{"compound": "monoclinic Ag2 In2 S1 Se1 Te2", "space_group": "C2, No. 5", "method": "DFT-r2SCAN", "direction-averaged hole mass m_h (harmonic mean) [m₀]": 0.224, "ω_max(Γ) of the simulation cell [cm^-1]": 286.2, "E_mix (ref. AgInSeTe and AgInSTe, both I212121) [meV per atom]": -0.616}
{"compound": "monoclinic Ba2 Ca1 Mg1 Se6 Zn2", "space_group": "C2/m, No. 12", "method": "DFT-r2SCAN", "direction-averaged hole mass m_h (harmonic mean) [m₀]": 0.530, "ω_max(Γ) of the simulation cell [cm^-1]": 253.3}